Calculated properties

Sc-Ni-In compound Sc3Ni8In (space group P3m1) | DFT (r2SCAN) | formation energy from the elements: -0.4 eV/atom
MoZn3 (space group Pm-3m), (111) surface, 4.4 Å film | DFT-PBEsol | computed VBM–CBM gap: 0.0 eV